DFT results

BiSbSeTe$_2$ [R3m, #160], two-dimensional structure, 2L by RPBE+D3 (remark: doubtful) => electron affinity 4.32 eV
Mg$_2$SnSiN$_4$ [Pc, #7] by DFT (PBEsol) => average distance d$_{avg}$ from Si to the 4 nearest atoms 1.780 Å